First-principles data

* CdHg2Zn3S6 (P3m1): r2SCANh calculated band gap 1.3 eV
* PdAuIn2 (Fm-3m), on the lattice of PdNiIn2: DFT-PBEsol calculated band gap 0.0 eV
* ZnCd3S2Se2 (Cm): vdW-DF2 calculated band gap 0.4 eV
* Fr₂AsCl₅ (I4mm): DFT (r2SCAN) static dielectric constant 7
* SbBP₂ (P3m1): DFT (r2SCAN) (remark: without LO-TO splitting) highest zone-center phonon frequency 669 cm⁻¹
* LaY₃Pd₄O₁₀ (Pm), -1.2% biaxial strain in the (001) plane: DFT (r2SCAN) energy relative to the unstrained cell 2.922 meV/atom, mean in-plane stress, positive in tension -3.074 GPa
* TaPt₂S₃Se₃ (P3m1), -2.4% uniaxial strain along [1-100]: r2SCAN+D3(BJ) (remark: without LO-TO splitting) highest zone-center phonon frequency 345 cm⁻¹
* Cd₄SnTe₅ (R3̄m), on the lattice of Pb4SnTe5: r2SCAN+rVV10 calculated band gap 0.0 eV